Calculated properties

| Compound | Space group | Case | Method | Remark | Result |
|---|---|---|---|---|---|
| Lu2AuO2 | I4/mmm | - | optB88-vdW | - | E_f -2.8 eV/atom |
| Mg2Hg2ZnS5 | R3m | - | PBEsol | without LO-TO splitting | ω_max(Γ) 380 cm-1 |
| B2NP | Pmn21 | at 3 GPa | PBEsol | without LO-TO splitting | ω_max(Γ) 1011 cm-1 |
| SiBr2Cl | C2/m | at 1 GPa | GW (G₀W₀@HSE06) | - | calculated minimum direct energy gap 7.128 eV |
| SrZrP2O8 | P-3m1 | - | PBEsol | - | B0 75 GPa |
| K2AuBr2Cl2 | Cmmm | -0.5% biaxial strain in the (001) plane | r2SCAN | - | longest K bond length in the first coordination shell 3.402 Å; lattice strain perpendicular to the (001) planes 0.285 % |
| YPtAuAg | F222 | - | MACE-MPA-0 (machine-learned potential) | doubtful: it relaxed to a cell whose proportions differ from the given one's by over 8% | volume 19 Å³/atom |
| MgTi5Al2 | Cmmm | - | SCAN | doubtful: it includes the strain energy of another functional's geometry | E_f -0.2 eV/atom |
| FrAu2CuSe2 | C2/m | - | r2SCAN | - | lowest zone-center optical phonon frequency (negative if imaginary) 34.92 cm-1; average high-frequency dielectric constant 5.318; polarization-averaged long-wavelength refractive index 2.306 |
| In3Al | Cmmm | - | r2SCAN | without LO-TO splitting | ω_max(Γ) 155 cm-1 |
| Tl3SeCl | C2/m | - | r2SCAN+rVV10 | - | volume 31 Å³/atom |
| Mg3ZnTe4 | P-43m | +1.5% biaxial strain in the (111) plane | WC | - | volume 33 Å³/atom |
| Cs6OTe2 | Fm-3m | - | r2SCAN | - | calculated electronic band gap 2.1 eV |
| LaIrSn3 | I4mm | - | revTPSS | - | E_f -0.6 eV/atom |
| TaIr | P4/mmm | - | vdW-DF3-opt2 | - | bulk resistivity × MFP, basal plane 6.090 10⁻¹⁶ Ω m²; ρ × λ parallel to the c axis 6.571 10⁻¹⁶ Ω m² |
| Bi3SbSe4Te2 | Cm | - | r2SCAN+D3(BJ) | - | crystallographic density Dx 7.200 g/cm³; ⟨dNN⟩ 2.922 Å; cell parameter a 20.11 Å; b 4.192 Å; c-axis lattice parameter 7.275 Å; interaxial angle β in the conventional cell 96.92 degrees |